Computed values

[DFT (PBEsol)] K2PtI4 (P4/mmm, tetragonal) (remark: doubtful: differences from other cells or methods may come from unequal k-meshes, smearings or other settings): static dielectric constant = 6.5
[DFT (PBEsol)] TlHgInBrCl5 (P1, triclinic): static dielectric constant = 11.8
[DFT (PBEsol)] ordered Sc0.2In0.4Al0.2Ga0.2N (Cm, monoclinic): static dielectric constant = 11.7
[DFT (PBEsol)] RbK2Nb3O9 (P3m1, trigonal): static dielectric constant = 37.1
[DFT (PBEsol)] Li2CdSiTeSe3 (Cm, monoclinic): static dielectric constant = 9.2
[DFT (PBEsol)] MgBeSe2 (I-42d, tetragonal): static dielectric constant = 8.1
[DFT (PBEsol)] MgGa2Se2Te2 (P1): static dielectric constant = 11.1
[DFT (PBEsol)] RaAg2SiSe4 (I222, orthorhombic) (remark: doubtful): static dielectric constant = 13.8
[DFT (PBEsol)] ordered Mg0.2Cd0.8S (I-4, tetragonal): static dielectric constant = 8.9
[r2SCAN meta-GGA] sodium tungstate (R-3, rhombohedral): static dielectric constant = 4.2; vs observed: Na2WO4 (Fd-3m): static permittivity = 5.8 (ceramic, microwave frequency, cold sintered, >92% dense)
[r2SCAN meta-GGA] Ca2BiSbO6 (R-3, rhombohedral): static dielectric constant = 23.0
[DFT (PBEsol)] tin disulfide (Fd-3m, cubic) (remark: doubtful): static dielectric constant = 13.7; vs observed: SnS2 (P-3m1): static permittivity = 6.2 (along c, infrared reflectivity)
[DFT (PBEsol)] PoGa2Se4 (I4/m, tetragonal): static dielectric constant = 16.3
[r²SCAN+D3(BJ)-ATM] ordered Mg1.5Cd0.5SnO4 (Pm, monoclinic): static dielectric constant = 13.1
[DFT (PBEsol)] Ca3SiN3 (R-3, rhombohedral) (remark: doubtful): static dielectric constant = 16.3
[DFT (PBEsol)] Mg5ZnGe3O12 (P1, triclinic): static dielectric constant = 6.6
[DFT (PBEsol)] Cd2SiGeP3As (P1) (remark: doubtful): static dielectric constant = 15.1
[DFT (PBEsol)] ordered Sr0.5Ca0.5Se0.5S1.5 (Aem2, orthorhombic) (remark: doubtful): static dielectric constant = 11.3
[DFT (PBEsol)] Ca3SO5 (Imm2, orthorhombic): static dielectric constant = 11.0
[DFT (PBEsol)] Be4SeO7 (R3, rhombohedral): static dielectric constant = 14.1
[DFT (PBEsol)] ordered Na0.5Li0.5In0.5Ga0.5S2 (I-4, tetragonal): static dielectric constant = 7.9
[DFT (PBEsol)] SrHOI (C2/m): static dielectric constant = 7.5
[DFT (PBEsol)] Zr3GeO8 (P-43m, cubic): static dielectric constant = 21.1
[DFT (PBEsol)] BaSr2TeS2 (Cc, monoclinic): static dielectric constant = 15.6
[DFT (PBEsol)] MgLi2SiSTe3 (Cm): static dielectric constant = 8.6
[DFT (PBEsol)] ordered Ga0.25Al0.75As0.5Sb0.5 (Pm, monoclinic) (remark: doubtful): static dielectric constant = 14.1
[DFT (PBEsol)] ordered TaPtAl0.25In0.75 (P-43m, cubic) (remark: doubtful): static dielectric constant = 28.0
[DFT (PBEsol)] AcOCl (P4/nmm): static dielectric constant = 13.7
[DFT (PBEsol)] FrK2H3 (P-3m1): static dielectric constant = 9.7
[DFT (PBEsol)] potassium silver carbonate (Pcca, orthorhombic): static dielectric constant = 6.6
[DFT (PBEsol)] Ca2BiPO6 (Cmc2_1, orthorhombic): static dielectric constant = 12.2
[DFT (PBEsol)] ordered Ga2Se0.5S0.5Te2 (Cm, monoclinic) (remark: doubtful): static dielectric constant = 13.4